First-principles data

formula  functional  remark  bond dissociation energy at 0 K [eV]
gas-phase SiF₂(NH₃) fragmenting into SiF(NH₃) and atomic fluorine  B2GP-PLYP-D3(BJ)//ωB97X-D3(BJ)  not checked against measurements  6.44
gas-phase dissociation BCl(NMe2) → BCl + NMe2  CCSD(T)//ωB97X-D3(BJ)  not checked against measurements  3.57
the gas-phase dissociation SnCl3(SMe) → SnCl3 + SMe  ωB97M-V//ωB97X-D3(BJ)  not checked against measurements  2.73
gas-phase dissociation SiF3(OSiMe3) → SiF2(OSiMe3) + F  r2SCAN-D4//ωB97X-D3(BJ)  not checked against measurements  6.89
gas-phase dissociation NMe → N + CH3  r2SCAN-D4//ωB97X-D3(BJ)  not checked against measurements  3.14
gas-phase dissociation InMe3(NH3) → InMe2(NH3) + CH3  ωB97M-V//ωB97X-D3(BJ)  not checked against measurements  2.86
gas-phase HfHF fragmenting into HfH and atomic fluorine  CCSD(T)//ωB97X-D3(BJ)  not checked against measurements  6.77
gas-phase dissociation IrMe2 → IrMe + CH3  ωB97M-V//ωB97X-D3(BJ)  not checked against measurements  2.61
gas-phase dissociation Si(NHSiMe3) → Si + NHSiMe3  PBE0-D3(BJ)//ωB97X-D3(BJ)  not checked against measurements  4.55
the gas-phase dissociation Si(nPr)(OMe)3 → Si(OMe)3 + nPr  B2GP-PLYP-D3(BJ)//ωB97X-D3(BJ)  not checked against measurements  3.92
gas-phase dissociation Si(OH)(OMe)3 → Si(OH)(OMe)2 + OCH3  PBE0-D3(BJ)//ωB97X-D3(BJ)  not checked against measurements  5.01
gas-phase GeH(NH₂) fragmenting into Ge(NH₂) and atomic hydrogen  ωB97M-V//ωB97X-D3(BJ)  not checked against measurements  2.92
gas-phase CCl₂BrI fragmenting into CCl₂I and atomic bromine  PBE0-D3(BJ)//ωB97X-D3(BJ)  not checked against measurements  2.12
reaction Si(NH₃)(g) → Si(g) + NH₃(g)  ωB97M-V//ωB97X-D3(BJ)  not checked against measurements  0.90
gas-phase TaCl₅(AsH₃) fragmenting into TaCl₄(AsH₃) and atomic chlorine  PBE0-D3(BJ)//ωB97X-D3(BJ)  not checked against measurements  3.67
gas-phase dissociation AlMe2(NCO) → AlMe2 + NCO  CCSD(T)//ωB97X-D3(BJ)  not checked against measurements  5.50